Simulation summary

[ωB97X-D3(BJ)] gaseous RuCpCl(CO)2⁻, doublet, anion of: dicarbonylchloro(cyclopentadienyl)ruthenium: ∠(Cl–Ru–Cp_cent) = 109 °